{"formula": "surface reaction CoH(PF₃)₄(a) → CoH(PF₃)₃(a) + PF₃(a) on Si-terminated CoSi₂(111) with Cl preadsorbed at 5.4 atoms nm⁻²", "case": "A = 1.49 nm²", "xc": "rev-vdW-DF2", "remark": "this method missed its lab check on clean surfaces' barriers; the barrier may be too high, as the path starts above the reactants' lowest state; only an estimate, as no saddle converged", "activation barrier from the adsorbed reactant [eV]": 2.06, "energy of the transition state relative to the gas-phase reactant [eV]": 1.31, "energy of the transition state less that on the clean surface, both relative to the gas [eV]": 0.22}
{"formula": "reaction of adsorbed Hf(NH₃)Cl to give adsorbed Hf(HCl)(NH₂) on a slab of HfN(100) terminated by Hf/N", "xc": "optB88-vdW//rev-vdW-DF2", "remark": "the same calculation in rev-vdW-DF2 missed its lab check; the path's real top is probably higher; probably too high; only an estimate, as no saddle converged; a reactant or product has no intact minimum", "activation barrier from the adsorbed reactant [eV]": 1.71}
{"formula": "elementary step SiClN(CH₃)₂* → N(CH₃)₂* + SiCl* over Mo/Si-terminated MoSi₂(110) (tetragonal phase)", "xc": "RPBE//rev-vdW-DF2", "activation barrier from the adsorbed reactant [eV]": 0.90}
{"formula": "CH₃O(ads) → HCHO(ads) + H(ads) on Al-terminated Ni₂Al₃(10-11)", "xc": "optB88-vdW//rev-vdW-DF2", "remark": "the same calculation in rev-vdW-DF2 missed its lab check; the saddle is mainly another motion than the bond's breaking", "activation barrier from the adsorbed reactant [eV]": 1.59}
{"formula": "the reaction SiCl3F* → SiCl3* + F* on Si-terminated HfSi(210) (axes b < c < a)", "xc": "optB88-vdW//rev-vdW-DF2", "remark": "the same calculation in rev-vdW-DF2 missed its lab check; the path may rise further; only an estimate, as no saddle converged; further bonds break past the saddle", "activation barrier from the adsorbed reactant [eV]": 0.11, "energy of the transition state relative to the gas-phase reactant [eV]": -0.59}
{"formula": "loss of one H atom from adsorbed CH₃CC to the Si/Ti-terminated Ti₅Si₃(0001) surface, leaving CH₂CC* and H*", "xc": "RPBE//rev-vdW-DF2", "remark": "the program warned about an electronic state", "activation barrier from the adsorbed reactant [eV]": 1.62}
{"formula": "reaction AlCpCl* → Al(Cp)* + Cl* on Al-terminated NiAl(100)", "xc": "r²SCAN+rVV10//rev-vdW-DF2", "remark": "the same calculation in rev-vdW-DF2 missed its lab check; an adsorbate's ring lies on the surface, and has nearly left its metal", "activation barrier from the adsorbed reactant [eV]": 0.42}
{"formula": "the reaction Ru(Me-amd)2(CO)2* → Ru(Me-amd)(CO)2* + Me-amd* on Al/Ru-terminated RuAl(110)", "case": "Me-amd: N,N'-dimethylacetamidinate", "xc": "RPBE//rev-vdW-DF2", "activation barrier from the adsorbed reactant [eV]": 0.17, "energy of the transition state relative to the gas-phase reactant [eV]": -0.48}
{"formula": "reaction TaCp2N* → TaCp2* + N* on N-terminated ε-TaN(10-11)", "xc": "optB88-vdW//rev-vdW-DF2", "remark": "the same calculation in rev-vdW-DF2 missed its lab check; an adsorbate's ring lies on the surface, and has nearly left its metal; the saddle has no imaginary mode on a rigid slab; the barrier may be far too high, as the path may not begin at the reactant's lowest pose", "activation barrier from the adsorbed reactant [eV]": 1.58}
{"formula": "the reaction Al(CH3)3* → Al(CH3)2* + CH3* on Mo(110) precovered with 2.3 acac per nm²", "case": "1.75 nm² cell, acac: acetylacetonate", "xc": "optB88-vdW//rev-vdW-DF2", "remark": "the same calculation in rev-vdW-DF2 missed its lab check on clean surfaces' barriers; the layer has a lower arrangement that the search missed", "activation barrier from the adsorbed reactant [eV]": 0.11, "energy of the transition state relative to the gas-phase reactant [eV]": -0.81}
{"formula": "reaction PtF6* → PtF5* + F* on Si-terminated PtSi(011) (axes b < a < c) precovered with 5.1 F per nm²", "case": "A = 1.58 nm²", "xc": "RPBE//rev-vdW-DF2", "remark": "the surface itself rearranges; an adsorbed state may be short-lived; the barrier may be too high, as the path starts above the reactants' lowest state; the layer rearranges into a higher form than its reference, and a lower one may exist; a lower path, on which other bonds change too, may exist; further bonds break past the saddle", "activation barrier from the adsorbed reactant [eV]": 0.35}
{"formula": "cleavage of a bond to H in SiH₃OCH(CH₂N(CH₃)₂)(CH₃)* forming SiH₂OCH(CH₂N(CH₃)₂)(CH₃)* and H* on nickel (111)", "xc": "optB88-vdW//rev-vdW-DF2", "remark": "the same calculation in rev-vdW-DF2 missed its lab check; the path may rise further; it probably has a faster way to split; only an estimate, as no saddle converged", "activation barrier from the adsorbed reactant [eV]": 0.24, "energy of the transition state relative to the gas-phase reactant [eV]": -0.69}
{"formula": "the reaction CH3CH2CH2CH3* → CH3CH2CH2CH2* + H* on Si/Ti-terminated C54-TiSi2(131) (axes a < b < c)", "xc": "optB88-vdW//rev-vdW-DF2", "remark": "the same calculation in rev-vdW-DF2 missed its lab check; the barrier may be too low, as DFT didn't follow the whole path", "activation barrier from the adsorbed reactant [eV]": 0.86, "energy of the transition state relative to the gas-phase reactant [eV]": 0.05}
{"formula": "the reaction CCHCHCCO* → CCHCHC* + CO* on Pt(111)", "xc": "optB88-vdW//rev-vdW-DF2", "remark": "the same calculation in rev-vdW-DF2 missed its lab check", "activation barrier from the adsorbed reactant [eV]": 0.93}
{"formula": "the reaction Al(CH3)2* → Al(CH3)* + CH3* on Co(0001)", "xc": "r²SCAN+rVV10//rev-vdW-DF2", "remark": "the same calculation in rev-vdW-DF2 missed its lab check", "activation barrier from the adsorbed reactant [eV]": 0.16}
{"formula": "the reaction cyclo[CH2CH2CH2CH2CH2CH2CH2CH2]* → cyclo[CH2CH2CH2CH2CH2CH2CH2CH]* + H* on Ir(100)", "xc": "optB88-vdW//rev-vdW-DF2", "remark": "the same calculation in rev-vdW-DF2 missed its lab check", "activation barrier from the adsorbed reactant [eV]": 0.50, "energy of the transition state relative to the gas-phase reactant [eV]": -0.47}
{"formula": "Rh(CH₂CHCH₂)₃* → Rh(CH₂CHCH₂)₂(CH₂CHCH)* + H* on Rh(111) already carrying 5.1 × 10¹⁴ O adatoms/cm²", "case": "A = 1.57 nm²", "xc": "r²SCAN+rVV10//rev-vdW-DF2", "remark": "the same calculation in rev-vdW-DF2 missed its lab check on clean surfaces' barriers; an adsorbed state may be short-lived; the slab's lower magnetic state isn't used", "activation barrier from the adsorbed reactant [eV]": 0.76}
{"formula": "reaction Ni(iPr-amd)2* → Ni(iPr-amd)* + iPr-amd* on Ni/Si-terminated NiSi(111) precovered with 0.6 iPr-amd per nm²", "case": "1.54 nm² cell, iPr-amd: N,N'-diisopropylacetamidinate", "xc": "r²SCAN+rVV10//rev-vdW-DF2", "remark": "the same calculation in rev-vdW-DF2 missed its lab check on clean surfaces' barriers; the surface itself rearranges; the layer rearranges into a higher form than its reference, and a lower one may exist; DFT didn't follow the whole path", "activation barrier from the adsorbed reactant [eV]": 1.27, "energy of the transition state relative to the gas-phase reactant [eV]": -1.38}
{"formula": "the reaction SiH3CH3* → CH3* + SiH3* on Co/Si-terminated CoSi(100) precovered with 3.4 CH2CHCH2 per nm²", "case": "1.17 nm² cell", "xc": "rev-vdW-DF2", "remark": "this method missed its lab check on clean surfaces' barriers; the layer rearranges into a higher form than its reference, and a lower one may exist", "activation barrier from the adsorbed reactant [eV]": 1.11, "reverse activation barrier from the separately adsorbed products [eV]": 0.83, "energy of the transition state relative to the gas-phase reactant [eV]": 0.41}
{"formula": "reaction Al(iPr-amd)(C2H5)* → Al(C2H5)* + iPr-amd* on Al/Cu-terminated θ-CuAl2(101)", "case": "iPr-amd: N,N'-diisopropylacetamidinate", "xc": "RPBE//rev-vdW-DF2", "remark": "a much lower path may exist; DFT didn't follow the whole path", "activation barrier from the adsorbed reactant [eV]": 1.34}
{"formula": "splitting of adsorbed MoO₂Br₂ into adsorbed MoO₂Br and one bromine adatom on Si-terminated Mo₃Si(110) with silicon predeposited at an areal density of 8.9 atoms/nm²", "case": "A = 1.35 nm²", "xc": "optB88-vdW//rev-vdW-DF2", "remark": "the same calculation in rev-vdW-DF2 missed its lab check on clean surfaces' barriers", "activation barrier from the adsorbed reactant [eV]": 0.27, "energy of the transition state relative to the gas-phase reactant [eV]": -2.46, "energy of the transition state less that on the clean surface, both relative to the gas [eV]": 0.40}
{"formula": "the reaction Ni(CH2CHCH2)(Cp)* → Ni(CH2CHCH)(Cp)* + H* on Si-terminated NiSi2(111) precovered with 5.2 H per nm²", "case": "1.15 nm² cell", "xc": "RPBE//rev-vdW-DF2", "activation barrier from the adsorbed reactant [eV]": 1.21, "energy of the transition state relative to the gas-phase reactant [eV]": 1.04}
{"formula": "reaction Al(CH₃)₂Cl* → Al(CH₃)Cl* + CH₃* on the Al/Ir termination of IrAl(110) precovered by PF₃ at 2.9 per nm²", "case": "A = 1.02 nm²", "xc": "rev-vdW-DF2", "remark": "this method missed its lab check on clean surfaces' barriers; a bond is so stretched that an adsorbate may be little more than its pieces; it may split as it lands; the saddle has no imaginary mode on a rigid slab", "activation barrier from the adsorbed reactant [eV]": 0.21}
{"formula": "reaction H2* → 2 H* on Ru/Si-terminated CsCl-type RuSi(110) precovered with 14.4 Si per nm²", "case": "A = 0.97 nm²", "xc": "rev-vdW-DF2", "remark": "this method missed its lab check on clean surfaces' barriers", "activation barrier from the adsorbed reactant [eV]": 0.89, "energy of the transition state relative to the gas-phase reactant [eV]": 0.83}